Relaxed structures from a DFT study of the reaction O-Sb(OEt)2* + H2S → O-Sb(OEt)(SH)* + EtOH (co-reactant's ligand exchange; following O-H* + Sb(OEt)3 → O-Sb(OEt)2* + EtOH; the grafted Sb is bonded to one O of the surface) on α-cristobalite SiO2(101) with 4.9 single silanols per nm²

They can include metastable forms and reference structures, such as a clean host or a free molecule. Learned potentials proposed many of the starting structures, and made any amorphous part.

A slab (C4H27O66SSbSi32), relaxed in r2SCAN+rVV10 with the first 40 atoms held:
131
Lattice="12.8567 0 0 -2.0524 12.6918 0 0 0 25" pbc="T T F"
H 7.08 2.814 6
H 3.353 5.987 6
H -0.375 9.16 6
H 8.755 12.333 6
H 1.73 0.184 6.474
H 10.859 3.357 6.474
H 7.132 6.53 6.474
H 3.405 9.703 6.474
O 5.86 1.102 7.332
O 2.133 4.275 7.332
O 11.262 7.448 7.332
O 7.535 10.621 7.332
Si 6.589 2.542 7.355
Si 2.862 5.715 7.355
Si -0.866 8.888 7.355
Si 8.264 12.061 7.355
Si 2.254 0.295 7.843
O 9.267 0.518 7.774
Si 11.383 3.467 7.843
O 5.539 3.691 7.774
Si 7.656 6.64 7.843
O 1.812 6.864 7.774
Si 3.929 9.813 7.843
O 10.941 10.037 7.774
O 0 2.816 7.898
O 9.129 5.989 7.898
O 5.402 9.162 7.898
O 1.675 12.335 7.898
Si 5.232 0.017 8.345
O 2.383 1.84 8.29
Si 1.505 3.19 8.345
O 11.512 5.013 8.29
Si 10.634 6.363 8.345
O 7.785 8.186 8.29
Si 6.907 9.536 8.345
O 4.058 11.358 8.29
O 7.806 2.577 8.414
O 4.078 5.75 8.414
O 0.351 8.923 8.414
O 9.481 12.096 8.414
Si 9.11 1.722 8.849
Si 10.778 11.238 8.847
O 10.407 2.681 8.863
Si 5.378 4.891 8.853
O 6.679 5.849 8.863
Si 1.649 8.065 8.854
O 2.954 9.018 8.864
O -0.775 12.191 8.866
O 5.23 0.643 9.834
O 1.529 3.843 9.816
O 10.664 7.012 9.82
O 6.922 10.158 9.834
O 5.2 4.302 10.347
O 10.551 10.655 10.335
O 8.961 1.153 10.355
O 1.443 7.503 10.355
O 0.098 2.168 11.236
O 9.176 5.367 11.218
Si 4.581 0.415 11.295
Si 0.868 3.595 11.26
Si 9.984 6.769 11.254
O 5.448 8.555 11.31
Si 6.256 9.956 11.287
O 1.747 11.689 11.3
O 3.579 1.633 11.641
O -0.169 4.79 11.59
O 8.972 7.982 11.59
O 5.285 11.202 11.605
Si 9.441 1.397 11.882
Si 5.668 4.532 11.882
Si 1.922 7.695 11.892
Si 11.069 10.857 11.853
O -0.33 10.204 12.039
O 7.142 3.923 12.148
O 3.389 7.064 12.106
O 10.901 0.779 12.187
O 9.549 2.967 12.239
O 5.788 6.105 12.221
O -1.645 12.421 12.225
O 2.042 9.251 12.306
O 5.766 0.441 12.396
Si 12.467 1.123 12.38
O 2.025 3.629 12.382
Si 8.685 4.325 12.364
O 11.133 6.771 12.393
Si 4.924 7.46 12.392
O 7.429 9.963 12.408
Si 1.192 10.627 12.399
Si -0.399 5.907 12.74
Si 8.755 9.099 12.737
O 8.381 0.64 12.837
Si 3.34 2.767 12.783
O 4.619 3.763 12.841
O 0.87 6.903 12.837
O 10.015 10.107 12.833
Si 5.06 12.326 12.753
O -0.116 1.777 13.847
O 8.922 5.015 13.825
O 5.067 8.047 13.898
O 1.302 11.289 13.857
H 0.81 1.766 14.143
O 2.959 2.117 14.209
H 9.833 4.975 14.151
O -0.758 5.182 14.155
H 5.962 8.192 14.224
O 8.455 8.377 14.172
O 4.825 11.65 14.207
H -0.337 4.335 14.339
H 8.748 7.464 14.276
H 3.57 1.473 14.654
H 6.558 2.015 14.688
H 5.624 11.395 14.712
H 8.16 11.891 14.735
H -1.193 11.441 14.793
O 4.555 0.429 15.489
H 5.326 3.005 15.478
H 8.014 10.134 15.548
Sb 2.293 11.148 15.547
C 6.11 2.267 15.651
S 7.569 11.374 15.828
C -1.493 11.606 15.827
H 10.546 12.329 15.84
H 2.093 0.38 16.22
H 10.999 10.663 16.237
C 5.553 1.034 16.325
H 6.876 2.724 16.28
H 6.362 0.317 16.515
C -0.326 12.127 16.637
O 0.729 11.166 16.7
H 5.102 1.29 17.291
H -0.631 12.322 17.669

A slab (C4H27O66SSbSi32), relaxed in r2SCAN+rVV10 with the first 40 atoms held:
131
Lattice="12.8567 0 0 -2.0524 12.6918 0 0 0 25" pbc="T T F"
H 7.08 2.814 6
H 3.353 5.987 6
H -0.375 9.16 6
H 8.755 12.333 6
H 1.73 0.184 6.474
H 10.859 3.357 6.474
H 7.132 6.53 6.474
H 3.405 9.703 6.474
O 5.86 1.102 7.332
O 2.133 4.275 7.332
O 11.262 7.448 7.332
O 7.535 10.621 7.332
Si 6.589 2.542 7.355
Si 2.862 5.715 7.355
Si -0.866 8.888 7.355
Si 8.264 12.061 7.355
Si 2.254 0.295 7.843
O 9.267 0.518 7.774
Si 11.383 3.467 7.843
O 5.539 3.691 7.774
Si 7.656 6.64 7.843
O 1.812 6.864 7.774
Si 3.929 9.813 7.843
O 10.941 10.037 7.774
O 0 2.816 7.898
O 9.129 5.989 7.898
O 5.402 9.162 7.898
O 1.675 12.335 7.898
Si 5.232 0.017 8.345
O 2.383 1.84 8.29
Si 1.505 3.19 8.345
O 11.512 5.013 8.29
Si 10.634 6.363 8.345
O 7.785 8.186 8.29
Si 6.907 9.536 8.345
O 4.058 11.358 8.29
O 7.806 2.577 8.414
O 4.078 5.75 8.414
O 0.351 8.923 8.414
O 9.481 12.096 8.414
Si 9.101 1.719 8.848
Si 5.38 4.893 8.849
O 10.409 2.669 8.866
O 6.681 5.85 8.863
Si 1.652 8.067 8.853
O 2.954 9.021 8.863
Si 10.777 11.239 8.854
O -0.774 12.191 8.864
O 5.233 0.64 9.838
O 1.529 3.803 9.835
O 10.668 6.988 9.833
O 6.962 10.176 9.819
O 8.853 1.153 10.338
O 5.205 4.323 10.348
O 1.48 7.503 10.36
O 10.557 10.681 10.353
O 9.256 5.27 11.232
O 5.483 8.497 11.195
Si 6.281 9.906 11.246
Si 4.605 0.403 11.307
O 0.117 2.147 11.328
Si 0.897 3.566 11.296
Si 10.012 6.701 11.274
O 1.746 11.69 11.292
O -0.13 4.776 11.611
O 8.969 7.883 11.624
O 5.262 11.108 11.572
O 3.624 1.625 11.689
O 10.871 0.655 11.948
Si 9.402 1.302 11.85
Si 5.704 4.536 11.874
Si 1.956 7.712 11.894
Si 11.054 10.84 11.887
O -0.329 10.208 12.047
O 7.168 3.899 12.11
O 5.832 6.105 12.247
O 3.43 7.098 12.151
O 9.543 2.855 12.289
O 2.055 9.267 12.309
O -1.697 12.386 12.347
O 5.799 0.389 12.402
Si 12.373 1.072 12.388
O 2.068 3.619 12.405
Si 8.718 4.242 12.37
O 11.161 6.707 12.415
Si 4.985 7.472 12.352
O 7.428 9.896 12.386
Si 1.19 10.638 12.399
Si 8.744 9.028 12.749
Si 5.061 12.212 12.739
O 8.385 0.516 12.832
Si 3.392 2.773 12.813
O 4.654 3.795 12.84
Si -0.342 5.892 12.767
O 0.918 6.907 12.842
O 10.022 10.011 12.822
O 8.921 4.931 13.837
O 5.219 8.181 13.807
O 1.312 11.31 13.849
O 12.437 1.663 13.895
H 12.324 2.609 14.03
H 9.804 4.861 14.22
O -0.601 5.158 14.195
H 6.123 8.122 14.151
O 8.38 8.329 14.176
H 5.089 10.507 14.174
O 4.824 11.436 14.157
O 3.108 2.199 14.284
H 8.764 7.464 14.353
H 6.591 2.051 14.56
H 3.713 1.536 14.712
H 2.694 5.615 14.739
H 0.167 5.105 14.804
H -1.538 10.662 15.069
H 1.77 0.13 15.24
H 2.471 3.8 15.391
O 4.656 0.453 15.466
H 5.485 3.016 15.547
H 10.256 12.006 15.512
C 6.26 2.248 15.582
Sb 2.178 11.212 15.6
S 2.166 5.044 15.835
C -1.766 11.388 15.85
H 7.107 2.643 16.146
C -0.559 12.253 16.132
C 5.748 0.986 16.237
H 6.55 0.242 16.296
O 0.528 11.428 16.585
H 10.788 10.843 16.745
H 1.282 0.28 16.93
H 5.399 1.195 17.255

A slab (C4H27O66SSbSi32), relaxed in r2SCAN+rVV10 with the first 40 atoms held:
131
Lattice="12.8567 0 0 -2.0524 12.6918 0 0 0 25" pbc="T T F"
H 7.08 2.814 6
H 3.353 5.987 6
H -0.375 9.16 6
H 8.755 12.333 6
H 1.73 0.184 6.474
H 10.859 3.357 6.474
H 7.132 6.53 6.474
H 3.405 9.703 6.474
O 5.86 1.102 7.332
O 2.133 4.275 7.332
O 11.262 7.448 7.332
O 7.535 10.621 7.332
Si 6.589 2.542 7.355
Si 2.862 5.715 7.355
Si -0.866 8.888 7.355
Si 8.264 12.061 7.355
Si 2.254 0.295 7.843
O 9.267 0.518 7.774
Si 11.383 3.467 7.843
O 5.539 3.691 7.774
Si 7.656 6.64 7.843
O 1.812 6.864 7.774
Si 3.929 9.813 7.843
O 10.941 10.037 7.774
O 0 2.816 7.898
O 9.129 5.989 7.898
O 5.402 9.162 7.898
O 1.675 12.335 7.898
Si 5.232 0.017 8.345
O 2.383 1.84 8.29
Si 1.505 3.19 8.345
O 11.512 5.013 8.29
Si 10.634 6.363 8.345
O 7.785 8.186 8.29
Si 6.907 9.536 8.345
O 4.058 11.358 8.29
O 7.806 2.577 8.414
O 4.078 5.75 8.414
O 0.351 8.923 8.414
O 9.481 12.096 8.414
Si 10.777 11.24 8.843
Si 9.107 1.718 8.853
O 10.406 2.678 8.863
Si 5.377 4.891 8.854
O 6.68 5.847 8.864
Si 1.651 8.066 8.853
O 2.954 9.021 8.864
O -0.773 12.189 8.865
O 5.243 0.647 9.834
O 1.529 3.849 9.812
O 10.629 6.991 9.834
O 6.956 10.169 9.826
O 8.946 1.119 10.346
O 10.538 10.663 10.33
O 5.185 4.318 10.352
O 1.466 7.505 10.358
O 0.109 2.144 11.208
O 5.519 8.48 11.23
Si 4.613 0.389 11.298
Si 0.871 3.573 11.252
O 9.211 5.345 11.314
Si 9.999 6.759 11.301
Si 6.296 9.9 11.265
O 1.797 11.652 11.265
O -0.172 4.751 11.609
O 5.267 11.099 11.597
O 3.598 1.585 11.676
O 9.005 7.975 11.675
Si 11.092 10.862 11.833
Si 9.436 1.329 11.877
Si 5.679 4.502 11.885
Si 1.957 7.678 11.892
O -0.309 10.189 11.966
O 10.914 0.73 12.138
O 7.143 3.866 12.104
O 3.441 7.083 12.105
O 9.536 2.896 12.239
O -1.603 12.421 12.221
O 5.812 6.065 12.278
O 2.053 9.231 12.333
O 5.802 0.399 12.399
Si 12.468 1.105 12.353
O 2.038 3.602 12.363
Si 8.68 4.257 12.399
O 11.193 6.772 12.393
Si 4.986 7.446 12.364
O 7.438 9.923 12.41
Si 1.202 10.607 12.355
Si 5.068 12.226 12.742
O 8.391 0.532 12.826
Si 3.346 2.745 12.787
O 4.629 3.733 12.843
Si -0.362 5.886 12.751
O 0.938 6.842 12.827
Si 8.791 9.126 12.799
O 10.062 10.128 12.839
O -0.132 1.782 13.816
O 5.194 8.147 13.827
O 1.269 11.316 13.796
O 8.825 4.841 13.904
H 0.797 1.809 14.099
O 2.937 2.133 14.223
H 9.723 5 14.221
O -0.698 5.178 14.182
H 6.059 8.013 14.233
H 5.116 10.569 14.226
O 4.805 11.482 14.175
H -0.382 4.276 14.303
O 8.512 8.518 14.275
H 6.375 1.96 14.567
H 3.527 1.495 14.693
H 9.295 8.324 14.813
H -0.857 12.209 14.926
S -1.106 8.382 15.309
O 4.446 0.409 15.577
C 6.093 2.17 15.6
H 5.33 2.949 15.591
Sb 2.017 11.162 15.584
H -0.808 9.521 15.974
C -0.69 12.309 16.004
H 6.971 2.557 16.12
H 1.772 0.616 16.188
H 6.378 0.164 16.313
C 5.59 0.923 16.289
H 12.206 0.19 16.445
H -0.806 7.607 16.362
O 0.26 11.321 16.438
H 10.436 11.142 16.557
C 10.872 12.122 16.76
H 5.292 1.145 17.32
H -1.822 12.214 17.834

A slab (C4H27O66SSbSi32), relaxed in r2SCAN+rVV10 with the first 40 atoms held:
131
Lattice="12.8567 0 0 -2.0524 12.6918 0 0 0 25" pbc="T T F"
H 7.08 2.814 6
H 3.353 5.987 6
H -0.375 9.16 6
H 8.755 12.333 6
H 1.73 0.184 6.474
H 10.859 3.357 6.474
H 7.132 6.53 6.474
H 3.405 9.703 6.474
O 5.86 1.102 7.332
O 2.133 4.275 7.332
O 11.262 7.448 7.332
O 7.535 10.621 7.332
Si 6.589 2.542 7.355
Si 2.862 5.715 7.355
Si -0.866 8.888 7.355
Si 8.264 12.061 7.355
Si 2.254 0.294 7.843
O 9.266 0.518 7.774
Si 11.383 3.467 7.843
O 5.539 3.691 7.774
Si 7.656 6.64 7.843
O 1.812 6.864 7.774
Si 3.929 9.813 7.843
O 10.942 10.037 7.774
O 0 2.816 7.898
O 9.129 5.989 7.898
O 5.402 9.162 7.898
O 1.675 12.335 7.898
Si 5.232 0.017 8.345
O 2.383 1.84 8.29
Si 1.505 3.19 8.345
O 11.512 5.013 8.29
Si 10.634 6.363 8.345
O 7.785 8.186 8.29
Si 6.907 9.536 8.345
O 4.058 11.358 8.29
O 7.806 2.577 8.414
O 4.078 5.75 8.414
O 0.351 8.923 8.414
O 9.48 12.096 8.414
Si 10.778 11.241 8.842
Si 9.107 1.717 8.853
O 10.406 2.677 8.863
Si 5.377 4.892 8.854
O 6.68 5.847 8.864
Si 1.651 8.066 8.854
O 2.954 9.02 8.864
O -0.773 12.191 8.865
O 5.24 0.648 9.834
O 1.54 3.849 9.81
O 10.626 6.99 9.836
O 6.951 10.165 9.829
O 8.945 1.121 10.346
O 10.55 10.663 10.329
O 5.182 4.319 10.352
O 1.462 7.504 10.358
O 0.093 2.168 11.209
Si 0.869 3.589 11.246
O 5.496 8.492 11.237
Si 4.603 0.401 11.297
O 9.207 5.36 11.33
Si 9.995 6.773 11.305
Si 6.285 9.906 11.268
O 1.775 11.669 11.266
O -0.161 4.787 11.575
O 5.264 11.114 11.595
O 3.592 1.603 11.668
O 9.005 7.994 11.673
Si 11.087 10.879 11.835
Si 9.432 1.338 11.878
Si 5.675 4.508 11.884
Si 1.95 7.685 11.892
O -0.319 10.194 12.004
O 10.91 0.738 12.141
O 7.14 3.873 12.103
O 3.428 7.082 12.111
O 9.533 2.905 12.233
O -1.601 12.442 12.205
O 5.807 6.073 12.27
O 2.05 9.242 12.319
O 5.79 0.406 12.399
Si 12.462 1.12 12.351
O 2.029 3.614 12.365
Si 8.675 4.264 12.407
O 11.191 6.794 12.399
Si 4.974 7.449 12.368
O 7.422 9.923 12.418
Si 1.202 10.619 12.361
Si -0.367 5.892 12.74
Si 5.061 12.238 12.741
O 8.383 0.546 12.825
Si 3.339 2.758 12.785
O 4.623 3.744 12.843
O 0.916 6.874 12.836
Si 8.784 9.14 12.803
O 10.044 10.156 12.833
O -0.134 1.79 13.816
O 5.18 8.14 13.834
O 1.286 11.315 13.805
O 8.81 4.835 13.916
H 0.795 1.817 14.098
O -0.717 5.161 14.15
O 2.93 2.14 14.218
H 9.702 4.992 14.247
H -0.913 8.668 14.242
H 5.145 10.602 14.249
O 4.795 11.499 14.175
H -0.35 4.283 14.304
H 6.035 7.985 14.254
O 8.534 8.528 14.28
H 6.4 1.972 14.585
H 3.523 1.507 14.69
H 9.324 8.382 14.826
H -0.765 12.364 14.931
S -1.159 8.31 15.514
O 4.452 0.425 15.573
C 6.093 2.192 15.609
H 5.326 2.967 15.575
Sb 2.023 11.18 15.601
H -0.864 9.548 15.971
C -0.658 12.377 16.021
H 6.956 2.59 16.145
H 6.371 0.194 16.346
H 1.803 0.66 16.307
C 5.581 0.95 16.3
H 12.23 0.264 16.413
H 10.415 11.208 16.358
O 0.256 11.344 16.427
C 10.86 12.149 16.684
H 5.263 1.18 17.323
H -1.89 12.128 17.77

A slab (C4H25O66SbSi32), relaxed in r2SCAN+rVV10 with the first 40 atoms held:
128
Lattice="12.8567 0 0 -2.0524 12.6918 0 0 0 25" pbc="T T F"
H 7.08 2.814 6
H 3.353 5.987 6
H -0.375 9.16 6
H 8.755 12.333 6
H 1.73 0.184 6.474
H 10.859 3.357 6.474
H 7.132 6.53 6.474
H 3.405 9.703 6.474
O 5.86 1.102 7.332
O 2.133 4.275 7.332
O 11.262 7.448 7.332
O 7.535 10.621 7.332
Si 6.589 2.542 7.355
Si 2.862 5.715 7.355
Si -0.866 8.888 7.355
Si 8.264 12.061 7.355
Si 2.254 0.294 7.843
O 9.266 0.518 7.774
Si 11.383 3.467 7.843
O 5.539 3.691 7.774
Si 7.656 6.64 7.843
O 1.812 6.864 7.774
Si 3.929 9.813 7.843
O 10.942 10.037 7.774
O 0 2.816 7.898
O 9.129 5.989 7.898
O 5.402 9.162 7.898
O 1.675 12.335 7.898
Si 5.232 0.017 8.345
O 2.383 1.84 8.29
Si 1.505 3.19 8.345
O 11.512 5.013 8.29
Si 10.634 6.363 8.345
O 7.785 8.186 8.29
Si 6.907 9.536 8.345
O 4.058 11.358 8.29
O 7.806 2.577 8.414
O 4.078 5.75 8.414
O 0.351 8.923 8.414
O 9.48 12.096 8.414
Si 10.776 11.238 8.85
Si 9.108 1.719 8.854
O 10.407 2.677 8.864
Si 5.378 4.892 8.855
O 6.68 5.848 8.864
Si 1.651 8.066 8.854
O 2.954 9.02 8.864
O -0.775 12.189 8.866
O 5.234 0.649 9.833
O 1.521 3.839 9.817
O 10.656 7.003 9.825
O 6.946 10.175 9.822
O 10.536 10.664 10.339
O 8.941 1.145 10.357
O 5.195 4.329 10.359
O 1.462 7.499 10.357
O 0.099 2.147 11.24
O 9.2 5.335 11.239
O 5.478 8.51 11.225
Si 4.584 0.407 11.293
Si 0.859 3.579 11.259
Si 9.985 6.752 11.264
Si 6.269 9.924 11.256
O 1.743 11.683 11.256
O -0.177 4.774 11.594
O 8.962 7.954 11.602
O 5.253 11.133 11.581
O 3.586 1.621 11.662
Si 9.412 1.356 11.894
Si 5.662 4.536 11.898
Si 1.927 7.699 11.895
Si 11.052 10.846 11.862
O -0.339 10.199 12.016
O 3.407 7.103 12.141
O 10.886 0.76 12.166
O 7.134 3.927 12.153
O 9.51 2.922 12.274
O 5.783 6.104 12.278
O 2.032 9.258 12.305
O -1.665 12.405 12.261
O 5.769 0.406 12.398
Si 12.444 1.111 12.386
O 2.024 3.626 12.372
Si 8.682 4.301 12.383
O 11.144 6.771 12.393
Si 4.953 7.483 12.371
O 7.419 9.942 12.394
Si 1.18 10.634 12.362
Si -0.394 5.899 12.741
Si 8.74 9.077 12.749
Si 5.042 12.246 12.738
O 8.355 0.565 12.831
Si 3.333 2.765 12.79
O 4.613 3.761 12.848
O 0.882 6.889 12.832
O 10.015 10.067 12.835
O -0.149 1.788 13.845
O 8.916 4.991 13.844
O 5.181 8.197 13.825
O 1.302 11.333 13.799
H 0.778 1.804 14.137
O 2.929 2.141 14.22
H 9.826 4.956 14.171
O -0.747 5.181 14.161
H 6.083 8.139 14.17
O 8.39 8.356 14.168
H 5.07 10.563 14.199
O 4.8 11.489 14.166
H -0.346 4.322 14.334
H 8.755 7.477 14.319
H 6.429 2.014 14.575
H 3.527 1.51 14.695
H -0.561 12.397 14.944
O 4.483 0.45 15.536
H 5.331 3.003 15.543
C 6.104 2.235 15.593
Sb 2.081 11.193 15.583
H 10.741 10.612 15.712
H 10.036 12.221 15.942
C -0.679 12.189 16.013
H 6.955 2.641 16.143
H 6.388 0.243 16.345
C 5.59 0.991 16.28
C 10.832 11.547 16.267
O 0.357 11.303 16.462
H 1.465 0.445 16.555
H 5.255 1.223 17.297
H 10.699 11.336 17.329

A slab (C4H25O66SbSi32), relaxed in r2SCAN+rVV10 with the first 40 atoms held:
128
Lattice="12.8567 0 0 -2.0524 12.6918 0 0 0 25" pbc="T T F"
H 7.08 2.814 6
H 3.353 5.987 6
H -0.375 9.16 6
H 8.755 12.333 6
H 1.73 0.184 6.474
H 10.859 3.357 6.474
H 7.132 6.53 6.474
H 3.405 9.703 6.474
O 5.86 1.102 7.332
O 2.133 4.275 7.332
O 11.262 7.448 7.332
O 7.535 10.621 7.332
Si 6.589 2.542 7.355
Si 2.862 5.715 7.355
Si -0.866 8.888 7.355
Si 8.264 12.061 7.355
Si 2.254 0.294 7.843
O 9.266 0.518 7.774
Si 11.383 3.467 7.843
O 5.539 3.691 7.774
Si 7.656 6.64 7.843
O 1.812 6.864 7.774
Si 3.929 9.813 7.843
O 10.942 10.037 7.774
O 0 2.816 7.898
O 9.129 5.989 7.898
O 5.402 9.162 7.898
O 1.675 12.335 7.898
Si 5.232 0.017 8.345
O 2.383 1.84 8.29
Si 1.505 3.19 8.345
O 11.512 5.013 8.29
Si 10.634 6.363 8.345
O 7.785 8.186 8.29
Si 6.907 9.536 8.345
O 4.058 11.358 8.29
O 7.806 2.577 8.414
O 4.078 5.75 8.414
O 0.351 8.923 8.414
O 9.48 12.096 8.414
Si 10.776 11.238 8.85
Si 9.108 1.719 8.854
O 10.407 2.677 8.864
Si 5.378 4.893 8.855
O 6.68 5.848 8.863
Si 1.65 8.066 8.854
O 2.954 9.019 8.864
O -0.775 12.189 8.865
O 5.233 0.649 9.834
O 1.521 3.838 9.817
O 10.658 7.002 9.825
O 6.946 10.174 9.823
O 10.538 10.663 10.339
O 8.941 1.147 10.358
O 5.195 4.33 10.359
O 1.46 7.498 10.356
O 0.1 2.144 11.239
O 9.201 5.331 11.235
O 5.476 8.508 11.224
Si 4.584 0.407 11.294
Si 0.859 3.577 11.259
Si 9.985 6.748 11.263
Si 6.268 9.922 11.257
O 1.743 11.682 11.257
O -0.179 4.771 11.593
O 8.961 7.949 11.6
O 5.252 11.131 11.582
O 3.586 1.62 11.663
Si 9.411 1.356 11.896
Si 5.661 4.537 11.898
Si 1.925 7.697 11.894
Si 11.052 10.844 11.863
O -0.338 10.199 12.02
O 3.404 7.1 12.138
O 10.885 0.76 12.167
O 7.133 3.928 12.153
O 9.508 2.921 12.279
O 5.782 6.104 12.28
O 2.032 9.255 12.304
O -1.667 12.403 12.264
O 5.769 0.406 12.398
Si 12.444 1.11 12.386
O 2.022 3.625 12.372
Si 8.682 4.301 12.382
O 11.143 6.766 12.393
Si 4.949 7.482 12.37
O 7.418 9.936 12.395
Si 1.182 10.632 12.364
Si -0.395 5.895 12.741
Si 8.739 9.071 12.748
Si 5.042 12.245 12.739
O 8.355 0.563 12.831
Si 3.331 2.765 12.791
O 4.611 3.762 12.847
O 0.881 6.887 12.831
O 10.014 10.063 12.832
O -0.151 1.79 13.845
O 8.914 4.998 13.84
O 5.173 8.198 13.824
O 1.308 11.33 13.801
H 0.775 1.806 14.138
O 2.928 2.143 14.221
H 9.823 4.956 14.172
O -0.746 5.176 14.161
H 6.074 8.142 14.172
O 8.397 8.347 14.167
H 5.061 10.558 14.195
O 4.801 11.487 14.166
H -0.346 4.316 14.332
H 8.739 7.455 14.299
H 6.412 2.023 14.56
H 3.527 1.513 14.699
H -0.542 12.411 14.921
O 4.481 0.457 15.536
H 5.332 3.012 15.549
C 6.103 2.241 15.584
H 10.8 10.547 15.576
Sb 2.075 11.2 15.59
H 10.017 12.12 15.794
C -0.703 12.172 15.977
H 6.963 2.641 16.123
C 10.823 11.475 16.15
H 6.393 0.247 16.329
C 5.595 0.995 16.273
H 1.378 0.418 16.545
O 0.346 11.319 16.458
H 10.645 11.238 17.2
H 5.268 1.226 17.292

A slab (C2H21O65SSbSi32), relaxed in r2SCAN+rVV10 with the first 40 atoms held:
122
Lattice="12.8567 0 0 -2.0524 12.6918 0 0 0 25" pbc="T T F"
H 7.08 2.814 6
H 3.353 5.987 6
H -0.375 9.16 6
H 8.755 12.333 6
H 1.73 0.184 6.474
H 10.859 3.357 6.474
H 7.132 6.53 6.474
H 3.405 9.703 6.474
O 5.86 1.102 7.332
O 2.133 4.275 7.332
O 11.262 7.448 7.332
O 7.535 10.621 7.332
Si 6.589 2.542 7.355
Si 2.862 5.715 7.355
Si -0.866 8.888 7.355
Si 8.264 12.061 7.355
Si 2.254 0.295 7.843
O 9.267 0.518 7.774
Si 11.383 3.467 7.843
O 5.539 3.691 7.774
Si 7.656 6.64 7.843
O 1.812 6.864 7.774
Si 3.929 9.813 7.843
O 10.941 10.037 7.774
O 0 2.816 7.898
O 9.129 5.989 7.898
O 5.402 9.162 7.898
O 1.675 12.335 7.898
Si 5.232 0.017 8.345
O 2.383 1.84 8.29
Si 1.505 3.19 8.345
O 11.512 5.013 8.29
Si 10.634 6.363 8.345
O 7.785 8.186 8.29
Si 6.907 9.536 8.345
O 4.058 11.358 8.29
O 7.806 2.577 8.414
O 4.078 5.75 8.414
O 0.351 8.923 8.414
O 9.481 12.096 8.414
Si 10.776 11.238 8.848
Si 9.108 1.719 8.853
O 10.407 2.678 8.863
Si 5.378 4.892 8.855
O 6.68 5.847 8.863
Si 1.65 8.065 8.853
O 2.953 9.02 8.864
O -0.774 12.189 8.865
O 5.241 0.646 9.836
O 1.518 3.836 9.819
O 10.661 7.006 9.823
O 6.941 10.173 9.824
O 10.533 10.661 10.336
O 8.942 1.145 10.355
O 5.192 4.327 10.359
O 1.462 7.494 10.354
O 0.111 2.139 11.25
O 9.217 5.324 11.225
O 5.479 8.503 11.227
O 1.744 11.681 11.249
Si 4.591 0.402 11.295
Si 0.864 3.575 11.264
Si 9.991 6.746 11.261
Si 6.268 9.918 11.26
O -0.172 4.767 11.606
O 8.96 7.941 11.6
O 5.252 11.124 11.593
O 3.591 1.615 11.662
Si 9.417 1.352 11.892
Si 5.672 4.531 11.894
Si 1.93 7.693 11.892
Si 11.053 10.836 11.857
O -0.336 10.19 12.002
O 7.146 3.925 12.132
O 3.408 7.096 12.136
O 10.89 0.751 12.158
O 9.521 2.917 12.276
O 5.786 6.097 12.279
O 2.035 9.253 12.298
O -1.662 12.393 12.264
O 5.767 0.399 12.41
Si 12.447 1.099 12.389
O 2.037 3.626 12.37
Si 8.693 4.297 12.373
O 11.149 6.768 12.391
Si 4.954 7.475 12.372
O 7.422 9.933 12.394
Si 1.181 10.629 12.351
Si -0.391 5.898 12.746
Si 8.741 9.064 12.748
Si 5.046 12.243 12.746
O 8.359 0.562 12.826
Si 3.345 2.765 12.782
O 0.886 6.888 12.833
O 10.019 10.052 12.828
O 4.632 3.746 12.851
O 8.918 4.998 13.829
O 5.177 8.186 13.827
O 1.317 11.329 13.791
O -0.154 1.768 13.853
H 0.77 1.783 14.148
O 2.921 2.143 14.214
H 9.821 4.949 14.174
O -0.746 5.19 14.17
H 6.073 8.114 14.184
O 8.398 8.347 14.169
H 5.112 10.587 14.239
O 4.81 11.502 14.181
H 8.759 7.467 14.32
H -0.336 4.34 14.362
H 3.519 1.565 14.725
H -0.587 12.288 15.059
H 10.49 10.591 15.461
Sb 1.922 10.765 15.579
H 5.798 0.2 15.782
H 9.974 12.205 15.977
C -0.765 11.892 16.065
C 10.672 11.389 16.182
S 4.568 0.34 16.308
O 0.136 10.808 16.335
H 1.478 0.004 16.787
H 10.479 11.005 17.184
